Crystal & System & Method & Remark & Result \\
\hline
bare NiAl(110) slab & reaction Mo(CO)6 → Mo(CO)5* + CO*, 10 Pa gas pressure, 0.92 nm² cell & transition-state theory on rev-vdW-DF2//r²SCAN+rVV10 & this method missed its lab check on sticking probabilities; the product can fall back, so it assumes a further step that takes 1 s & log10(net TOF / s⁻¹) at 150 °C, without competing reactions 2.7; log10(net TOF / s⁻¹) at 250 °C, without competing reactions 0.0; log10(net TOF / s⁻¹) at 350 °C, without competing reactions -2.1; log10(net TOF / s⁻¹) at 450 °C, without competing reactions -3.7 \\
clean W(110) & reaction Mo(cht)(CO)3 → Mo(cht)(CO)2* + CO* (Mo(cht)(CO)3 = tricarbonyl(cycloheptatriene)molybdenum) at a full inhibitor layer of acetylacetone (enol) (bound by Hacac → C5H7O2* + ½ H2; 2.7 per nm²), 10 Pa gas pressure, 1.48 nm² cell & transition-state theory on rev-vdW-DF2//r²SCAN+rVV10 & not checked against measurements; from a constrained structure, not a true saddle; other bonds change too; the top may be a constrained point on the way into the layer; with estimated vibrations & log10(net TOF / s⁻¹) at 150 °C, without competing reactions -22.0; log10(net TOF / s⁻¹) at 250 °C, without competing reactions -18.7; log10(net TOF / s⁻¹) at 350 °C, without competing reactions -16.4 \\
bare TiN(100) & reaction MoO2Cl2 → MoO2Cl* + Cl* at a full inhibitor layer of bis(dimethylamino)dimethylsilane (bound by SiMe2(NMe2)2 → SiC4H12N* + C2H6N*; 1.1 per nm²), less one molecule per cell,, 1.78 nm² cell, gas at 10 Pa & transition-state theory on r²SCAN+rVV10 & not checked against measurements; its electronic state is in doubt; the product can fall back, so it assumes a further step that takes 1 s; with estimated vibrations & log10(net TOF / s⁻¹) at 250 °C, without competing reactions -5.2; log10(net TOF / s⁻¹) at 400 °C, without competing reactions -3.8; log10(net TOF / s⁻¹) at 550 °C, without competing reactions -2.9 \\
amorphous SiO2 with 4.1 OH per nm² & reaction O-H* + Hf(NMe2)4 → O-Hf(NMe2)3* + HNMe2 (Hf(NMe2)4 = tetrakis(dimethylamido)hafnium) at a full inhibitor layer of trimethoxy(propyl)silane (bound by Si(nPr)(OMe)3 + H* → SiC5H13O2* + CH4O; 2.8 per nm²), less one molecule per cell,, 1.45 nm² cell, gas at 10 Pa & transition-state theory on optB88-vdW//r²SCAN+rVV10 & not checked against measurements; one patch of a glass that a learned potential made; the slab has a lower form; with estimated vibrations & log10(net TOF / s⁻¹) at 150 °C, without competing reactions 4.1; log10(net TOF / s⁻¹) at 250 °C, without competing reactions 4.1; log10(net TOF / s⁻¹) at 350 °C, without competing reactions 4.0 \\
amorphous HfO$_2$ with 6.7 OH/nm² & reaction O-[C3H9Si]* + Hf(NMe2)4 → O-Hf(NMe2)3* + [C3H9Si]NMe2 (Hf(NMe2)4 = tetrakis(dimethylamido)hafnium) at a full inhibitor layer of hexamethyldisilazane (bound by SiMe3(NHSiMe3) + H* → SiC3H9* + SiC3H11N; 2.5 per nm²), 10 Pa gas pressure, 1.19 nm² cell & transition-state theory on rev-vdW-DF2//r²SCAN+rVV10 & not checked against measurements; an unconfirmed saddle; one patch of a glass that a learned potential made; other bonds change too; with estimated vibrations & log10(net TOF / s⁻¹) at 150 °C, without competing reactions -22.8; log10(net TOF / s⁻¹) at 250 °C, without competing reactions -20.0; log10(net TOF / s⁻¹) at 350 °C, without competing reactions -18.1 \\
a-Si$_3$N$_4$ surface bearing 4.3 NH$_2$ groups and 4.3 NH groups per nm² & reaction NH2* + AcOH → OAc* + NH3 (AcOH = acetic acid), 10 Pa gas pressure, 1.16 nm² cell & transition-state theory on ωB97M-V//r²SCAN+rVV10 & r2SCAN+rVV10 missed its lab check on sticking probabilities; an unconfirmed saddle; its edge-sharing tetrahedra may be unusually reactive; one patch of a glass that a learned potential made; the slab has a lower form; with estimated vibrations & log10(net TOF / s⁻¹) at 150 °C, without competing reactions 0.3; log10(net TOF / s⁻¹) at 250 °C, without competing reactions 0.1; log10(net TOF / s⁻¹) at 350 °C, without competing reactions 0.0; log10(net TOF / s⁻¹) at 450 °C, without competing reactions -0.1 \\
clean Ru(0001) & reaction RuCp2 → C10H9Ru* + H* (by C-H scission; RuCp2 = bis(cyclopentadienyl)ruthenium) at a full inhibitor layer of acetic acid (bound by AcOH → C2H3O2* + ½ H2; 7.6 per nm²), 10 Pa gas pressure, 1.57 nm² cell & transition-state theory on r²SCAN+rVV10 & not checked against measurements; from a constrained structure, not a true saddle; the final products' energy is unknown; the inhibitors move aside, over an unknown barrier; with estimated vibrations & log10(net TOF / s⁻¹) at 150 °C, without competing reactions -69.4; log10(net TOF / s⁻¹) at 250 °C, without competing reactions -56.2; log10(net TOF / s⁻¹) at 350 °C, without competing reactions -47.2 \\
clean Mo(110) & reaction Hthd → thd* + H* (by O-H scission; Hthd = 2,2,6,6-tetramethyl-3,5-heptanedione (enol)), 10 Pa gas pressure, 1.54 nm² cell & transition-state theory on optB88-vdW//r²SCAN+rVV10 & r2SCAN+rVV10 missed its lab check on sticking probabilities & log10(net TOF / s⁻¹) at 150 °C, without competing reactions 4.3; log10(net TOF / s⁻¹) at 250 °C, without competing reactions 4.2; log10(net TOF / s⁻¹) at 350 °C, without competing reactions 4.2; log10(net TOF / s⁻¹) at 450 °C, without competing reactions 4.2 \\
model Ru native oxide: disordered RuO$_2$ overlayer on Ru(0001), 3.8 OH per nm² & reaction O-H* + Hf(NMe2)4 → O-Hf(NMe2)3* + HNMe2 (Hf(NMe2)4 = tetrakis(dimethylamido)hafnium) at a full inhibitor layer of aniline (bound by aniline + OH* → C6H6N* + H2O; 3.8 per nm²), less one molecule per cell,, 10 Pa gas pressure, 1.57 nm² cell & transition-state theory on r²SCAN+rVV10 & not checked against measurements; from a constrained structure, not a true saddle; its electronic state is in doubt; one patch of a glass that a learned potential made; the top may be a constrained point on the way into the layer; with estimated vibrations & log10(net TOF / s⁻¹) at 150 °C, without competing reactions -2.7; log10(net TOF / s⁻¹) at 250 °C, without competing reactions -3.2; log10(net TOF / s⁻¹) at 350 °C, without competing reactions -3.5 \\
amorphous Al$_2$O$_3$ with 7.2 OH/nm² & reaction MoCl5 → MoCl4* + Cl* at a full inhibitor layer of hexanethiol (bound by HexSH + OH* → C6H13S* + H2O; 4.5 per nm²), less one molecule per cell,, 10 Pa gas pressure, 1.11 nm² cell & transition-state theory on rev-vdW-DF2//r²SCAN+rVV10 & not checked against measurements; in the adsorbed product the ligand only bridges to the surface; one patch of a glass that a learned potential made; the product can fall back, so it assumes a further step that takes 1 s; the slab has a lower form; the top may be a constrained point on the way into the layer; with estimated vibrations & log10(net TOF / s⁻¹) at 250 °C, without competing reactions -12.4; log10(net TOF / s⁻¹) at 400 °C, without competing reactions -12.7; log10(net TOF / s⁻¹) at 550 °C, without competing reactions -12.9 \\